Task: estimate the harmonic transition-state theory on rev-vdW-DF2 result for the CH2CH(O)CHCH + O → CH2CH(O)CHC + OH reaction with all species adsorbed on Ir(111) (remark: this method missed its lab check on barriers).
Answer: log10 of the forward rate constant in site⁻¹ s⁻¹ at 200 °C and unit coverages 1.8, log10 of the forward rate constant in site⁻¹ s⁻¹ at 300 °C and unit coverages 3.8, log10 of the forward rate constant in site⁻¹ s⁻¹ at 400 °C and unit coverages 5.2 and common logarithm of the rate constant of the back reaction in s⁻¹ per site, at 300 °C and unit coverages 2.7

Q: What does harmonic transition-state theory on optB88-vdW//rev-vdW-DF2 give for the splitting of surface-bound Al(CH3CH(CH2)CH3)Br into adsorbed Al(CH3CH(CH2)CH3) and one bromine adatom on an Al3Ta(110) slab terminated by aluminum (remark: the same calculation in rev-vdW-DF2 missed its lab check on barriers)?
A: The base-10 logarithm of the forward reaction rate constant in s⁻¹ at 200 °C is 8.6, the base-10 logarithm of the forward reaction rate constant in s⁻¹ at 300 °C is 9.3, the base-10 logarithm of the forward reaction rate constant in s⁻¹ at 400 °C is 9.8 and the common logarithm of the rate constant of the back reaction in s⁻¹ per site, at 300 °C and unit coverages is 12.5.

Task: estimate the harmonic transition-state theory on optB88-vdW//rev-vdW-DF2 result for cyclo[C(CH2CH2)CH(O)CHCHCHCH]* + O* → cyclo[C(CH2CH)CH(O)CHCHCHCH]* + OH* on Ru(10-11) (remark: the same calculation in rev-vdW-DF2 missed its lab check on barriers).
Answer: log10 of the forward rate constant in site⁻¹ s⁻¹ at 200 °C and unit coverages 0.2, log10 of the forward rate constant in site⁻¹ s⁻¹ at 300 °C and unit coverages 2.5, log10 of the forward rate constant in site⁻¹ s⁻¹ at 400 °C and unit coverages 4.1 and common logarithm of the rate constant of the back reaction in s⁻¹ per site, at 300 °C and unit coverages 4.2

Task: estimate the harmonic transition-state theory on r2SCAN+rVV10//rev-vdW-DF2 result for the reaction MoHCp(CO)3* + H* → MoH(CO)3* + CpH* on Mo(110) (remark: the same calculation in rev-vdW-DF2 missed its lab check on barriers; only an estimate, as no saddle converged; further bonds break past the saddle).
Answer: log10 of the forward rate constant in site⁻¹ s⁻¹ at 200 °C and unit coverages -23.0, log10 of the forward rate constant in site⁻¹ s⁻¹ at 300 °C and unit coverages -16.5, log10 of the forward rate constant in site⁻¹ s⁻¹ at 400 °C and unit coverages -12.0 and common logarithm of the rate constant of the back reaction in s⁻¹ per site, at 300 °C and unit coverages -13.7

Q: What does harmonic transition-state theory on r2SCAN+rVV10//rev-vdW-DF2 give for the reaction BH3* → BH2* + H* on W(110) (remark: the same calculation in rev-vdW-DF2 missed its lab check on barriers)?
A: The base-10 logarithm of the forward reaction rate constant in s⁻¹ at 200 °C is 10.6, the base-10 logarithm of the forward reaction rate constant in s⁻¹ at 300 °C is 11.2, the base-10 logarithm of the forward reaction rate constant in s⁻¹ at 400 °C is 11.6, the common logarithm of the rate constant of the back reaction in s⁻¹ per site, at 300 °C and unit coverages is 6.6 and the reactive sticking coefficient at 300 °C (log10) is 0.0.

Q: What does harmonic transition-state theory on RPBE//rev-vdW-DF2 give for the splitting of CH3C(C)CH* into CH3CC* and CH* on the RuAl(100) surface with aluminum as the outermost layer?
A: The base-10 logarithm of the forward reaction rate constant in s⁻¹ at 200 °C is -4.7, the base-10 logarithm of the forward reaction rate constant in s⁻¹ at 300 °C is -1.5, the base-10 logarithm of the forward reaction rate constant in s⁻¹ at 400 °C is 0.8 and the common logarithm of the rate constant of the back reaction in s⁻¹ per site, at 300 °C and unit coverages is 5.0.

Task: estimate the harmonic transition-state theory on optB88-vdW//rev-vdW-DF2 result for the MoO(NH2)Cl2(ad) → MoO(HCl)(NH)Cl(ad) step on the Mo/N termination of β-Mo2N(001) (remark: the same calculation in rev-vdW-DF2 missed its lab check on barriers).
Answer: base-10 logarithm of the forward reaction rate constant in s⁻¹ at 200 °C -14.3, base-10 logarithm of the forward reaction rate constant in s⁻¹ at 300 °C -9.3, base-10 logarithm of the forward reaction rate constant in s⁻¹ at 400 °C -5.8 and common logarithm of the rate constant of the back reaction in s⁻¹ at 300 °C 10.1

Task: estimate the harmonic transition-state theory on optB88-vdW//rev-vdW-DF2 result for the reaction Cu(acac)2* → Cu(acac)* + acac* on Al-terminated θ-CuAl2(001) (acac: acetylacetonate) (remark: the same calculation in rev-vdW-DF2 missed its lab check on barriers; a bond is so stretched that an adsorbate may be little more than its pieces; the saddle has no imaginary mode on a rigid slab; the surface itself rearranges; it probably has a faster way to split).
Answer: base-10 logarithm of the forward reaction rate constant in s⁻¹ at 200 °C 10.2, base-10 logarithm of the forward reaction rate constant in s⁻¹ at 300 °C 10.6 and base-10 logarithm of the forward reaction rate constant in s⁻¹ at 400 °C 10.8

Task: estimate the harmonic transition-state theory on optB88-vdW//rev-vdW-DF2 result for the surface reaction CH3F(a) → CH3(a) + F(a) on the N termination of ε-TaN(10-11) (remark: the same calculation in rev-vdW-DF2 missed its lab check on barriers; a structure isn't fully relaxed).
Answer: base-10 logarithm of the forward reaction rate constant in s⁻¹ at 200 °C 10.9, base-10 logarithm of the forward reaction rate constant in s⁻¹ at 300 °C 11.3, base-10 logarithm of the forward reaction rate constant in s⁻¹ at 400 °C 11.6, common logarithm of the rate constant of the back reaction in s⁻¹ per site, at 300 °C and unit coverages -16.1 and reactive sticking coefficient at 300 °C (log10) 0.0

Task: estimate the harmonic transition-state theory on optB88-vdW//rev-vdW-DF2 result for the reaction Ti(N(CH3)2)Cp(NH)* → Ti(N(CH3)2)CpN* + H* on N/Ti-terminated TiN(100) (remark: the same calculation in rev-vdW-DF2 missed its lab check on barriers).
Answer: base-10 logarithm of the forward reaction rate constant in s⁻¹ at 200 °C -2.9, base-10 logarithm of the forward reaction rate constant in s⁻¹ at 300 °C -0.2, base-10 logarithm of the forward reaction rate constant in s⁻¹ at 400 °C 1.8 and common logarithm of the rate constant of the back reaction in s⁻¹ per site, at 300 °C and unit coverages 6.4

Q: What does harmonic transition-state theory on RPBE//rev-vdW-DF2 give for CH3CH2C* → CH3CHC* + H* on Rh(211)?
A: The base-10 logarithm of the forward reaction rate constant in s⁻¹ at 200 °C is 6.3, the base-10 logarithm of the forward reaction rate constant in s⁻¹ at 300 °C is 7.4, the base-10 logarithm of the forward reaction rate constant in s⁻¹ at 400 °C is 8.2 and the common logarithm of the rate constant of the back reaction in s⁻¹ per site, at 300 °C and unit coverages is 8.3.

Task: estimate the harmonic transition-state theory on RPBE//rev-vdW-DF2 result for the reaction Ni(tmeda)Cl2* + H* → Ni(tmeda)Cl* + HCl* on Si-terminated NiSi2(111) (tmeda: tetramethylethylenediamine) (remark: a lower path, on which other bonds change too, may exist; only an estimate, as no saddle converged; further bonds break past the saddle).
Answer: log10 of the forward rate constant in site⁻¹ s⁻¹ at 200 °C and unit coverages 4.2, log10 of the forward rate constant in site⁻¹ s⁻¹ at 300 °C and unit coverages 5.9, log10 of the forward rate constant in site⁻¹ s⁻¹ at 400 °C and unit coverages 7.0 and common logarithm of the rate constant of the back reaction in s⁻¹ per site, at 300 °C and unit coverages 3.1

Task: estimate the harmonic transition-state theory on rev-vdW-DF2 result for the surface reaction SiH3F(a) → SiH2F(a) + H(a) on the Si termination of hexagonal MoSi2(10-11) (remark: this method missed its lab check on barriers; the saddle is mainly another motion than the bond's breaking).
Answer: base-10 logarithm of the forward reaction rate constant in s⁻¹ at 200 °C 9.4, base-10 logarithm of the forward reaction rate constant in s⁻¹ at 300 °C 9.8, base-10 logarithm of the forward reaction rate constant in s⁻¹ at 400 °C 10.1 and reactive sticking coefficient at 300 °C (log10) -2.9

Task: estimate the harmonic transition-state theory on optB88-vdW//rev-vdW-DF2 result for splitting of CH3N(C)CHCN(C)CH3* into co-products CH3N(C)CHC* and CH3NC* on the (0001) face of cobalt (remark: the same calculation in rev-vdW-DF2 missed its lab check on barriers).
Answer: base-10 logarithm of the forward reaction rate constant in s⁻¹ at 200 °C 6.1, base-10 logarithm of the forward reaction rate constant in s⁻¹ at 300 °C 7.3, base-10 logarithm of the forward reaction rate constant in s⁻¹ at 400 °C 8.2 and common logarithm of the rate constant of the back reaction in s⁻¹ per site, at 300 °C and unit coverages 3.2

Task: estimate the harmonic transition-state theory on optB88-vdW//rev-vdW-DF2 result for the surface step CHNH2(ads) → NH2(ads) + CH(ads) on CsCl-structured RuSi(110) with mixed Ru/Si termination (remark: the same calculation in rev-vdW-DF2 missed its lab check on barriers).
Answer: base-10 logarithm of the forward reaction rate constant in s⁻¹ at 200 °C -0.8, base-10 logarithm of the forward reaction rate constant in s⁻¹ at 300 °C 1.5, base-10 logarithm of the forward reaction rate constant in s⁻¹ at 400 °C 3.1 and common logarithm of the rate constant of the back reaction in s⁻¹ per site, at 300 °C and unit coverages 2.1

Q: What does harmonic transition-state theory on RPBE//rev-vdW-DF2 give for HCN* → CN* + H* on Cu(111) (remark: the reactant is unbound in this method, so this means little)?
A: The base-10 logarithm of the forward reaction rate constant in s⁻¹ at 200 °C is 3.4, the base-10 logarithm of the forward reaction rate constant in s⁻¹ at 300 °C is 5.0 and the base-10 logarithm of the forward reaction rate constant in s⁻¹ at 400 °C is 6.2.